* W3BC (space group Cmcm, no. 63): DFT-r2SCAN shear modulus G 172.4 GPa, modulus of elasticity 445 GPa
* lambda-Ta2O5: DFT-r2SCAN shear modulus G 95 GPa, modulus of elasticity 246 GPa [lab value: Ta2O5 (phase not stated): shear modulus 58 GPa (effective C44 of textured sputtered film, surface acoustic waves), Young's modulus 133 GPa (film, dual ion beam sputtered)]
* CsOsF6 (space group F-43m, no. 216): DFT-r2SCAN shear modulus G 1 GPa, modulus of elasticity 3 GPa
* LaNi4Be (space group P6/mmm): DFT-r2SCAN shear modulus G 58 GPa, modulus of elasticity 153 GPa
* La4YS4Cl (space group C2/m, no. 12): DFT-r2SCAN shear modulus G 35 GPa, modulus of elasticity 92 GPa
* Th2Cu2ZnGe (space group Pmn21, no. 31): DFT-r2SCAN shear modulus G 41.2 GPa, modulus of elasticity 109 GPa
* LaCuS2 (space group P21/c, no. 14): DFT-r2SCAN shear modulus G 39 GPa, modulus of elasticity 98 GPa
* GdRh5H3 (space group P31m, no. 157): DFT-r2SCAN shear modulus G 65 GPa, modulus of elasticity 173 GPa